Computed values

1. anatase TiO2 with 1 Sc for Ti and 1 P for Ti in 16 formula units, lowest arrangement found, stress-free: r²SCAN+rVV10 (remark: this method missed its lab check; these methods wrongly put other TiO2 phases below rutile) energy with the rutile phase taken as zero -15.4 meV per formula unit
2. 16-formula-unit cell of α-PbO2-phase TiO2 containing 1 Sc and 1 V in place of Ti atoms, lowest-energy configuration found, zero stress: r²SCAN+rVV10 (remark: this method missed its lab check; these methods wrongly put other TiO2 phases below rutile; the α-PbO2-type cell's phonons weren't tested) energy with the rutile phase taken as zero -30.9 meV per formula unit
3. TiO2:Be,W (α-PbO2 type, 1 Be_Ti + 1 W_Ti per 16 f.u.), lowest-energy configuration found, zero stress: r²SCAN+rVV10 (remark: this method missed its lab check; the rutile cell is partly reconstructed; the rutile cell can't hold a distortion that may lower it; the α-PbO2-type cell is partly reconstructed; these methods wrongly put other TiO2 phases below rutile; the α-PbO2-type cell's phonons weren't tested) energy with the rutile phase taken as zero -8.9 meV per formula unit
4. (Lu, F) co-doped anatase TiO2 (1 Lu_Ti + 1 F_O in 16 f.u.), lowest-energy configuration found, zero stress: HSE06 on r²SCAN+rVV10 geometries (remark: the same calculation in r2SCAN+rVV10 missed its lab check; the rutile cell can't hold a distortion that may lower it; these methods wrongly put other TiO2 phases below rutile) energy with the rutile phase taken as zero -88.3 meV per formula unit